With SevenNet-l3i5 (machine-learned potential), we obtain for In5NP2As2 (space group Cm) a lowest optical phonon at the zone centre (negative if imaginary) of 58.61 cm⁻¹.
Calculations on VMo2CrN4 (space group P3m1) with DFT (PBEsol) yield a lowest optical phonon at the zone centre (negative if imaginary) of 147.5 cm⁻¹.
Calculations on SnGeSe4 (space group P-42c) with DFT (PBEsol) yield a lowest optical phonon at the zone centre (negative if imaginary) of 41.15 cm⁻¹.
Calculations on Ca4GeS5 (space group I4) with DFT (PBEsol) yield a lowest optical phonon at the zone centre (negative if imaginary) of 82.32 cm⁻¹.
Calculations on Ti2VSn intermetallic (space group P4/mmm) with DFT (PBEsol) yield a lowest optical phonon at the zone centre (negative if imaginary) of 161.6 cm⁻¹.
Calculations on Ta2Mo intermetallic (space group P-3m1) with MACE-MPA-0 (machine-learned potential) yield a lowest optical phonon at the zone centre (negative if imaginary) of 116.4 cm⁻¹.
With DFT (PBEsol), we obtain for WPt3Ni intermetallic (space group C2/c) a lowest optical phonon at the zone centre (negative if imaginary) of 64.66 cm⁻¹.
Calculations on yttrium scandium germanide (YScGe2) (space group Pmc2_1) with PET-OMAD-S (machine-learned potential) yield a lowest optical phonon at the zone centre (negative if imaginary) of 91.68 cm⁻¹.
Calculations on thallium gold iodide (TlAuI6) (space group C2/m) with MACE-MPA-0 (machine-learned potential) yield a lowest optical phonon at the zone centre (negative if imaginary) of 11.96 cm⁻¹.
With rVV10, we obtain for hafnium zirconium tin sulfide (HfZrSnS6) (space group R3) a lowest optical phonon at the zone centre (negative if imaginary) of 38.05 cm⁻¹.
Calculations on Ti5Ni3 intermetallic (space group P4/mmm) with DFT (PBEsol) yield a lowest optical phonon at the zone centre (negative if imaginary) of 80.25 cm⁻¹.
Calculations on TiV5Mn4 intermetallic (space group P4/mmm) with PET-OMat-S (machine-learned potential) yield a lowest optical phonon at the zone centre (negative if imaginary) of 76.34 cm⁻¹.
Calculations on CaZrNi2Sb2 (space group R3m) with SevenNet-l3i5 (machine-learned potential) yield a lowest optical phonon at the zone centre (negative if imaginary) of 84.63 cm⁻¹.
With SevenNet-0 (machine-learned potential), we obtain for K2IrO4 (space group C2/m) a lowest optical phonon at the zone centre (negative if imaginary) of 43.39 cm⁻¹.
With DFT (PBEsol), we obtain for Y2BiSbO8 (space group Cmmm) a lowest optical phonon at the zone centre (negative if imaginary) of 72.49 cm⁻¹.
With SevenNet-l3i5 (machine-learned potential), we obtain for VPd3 intermetallic (space group P6_3/mmc) a lowest optical phonon at the zone centre (negative if imaginary) of 46.49 cm⁻¹.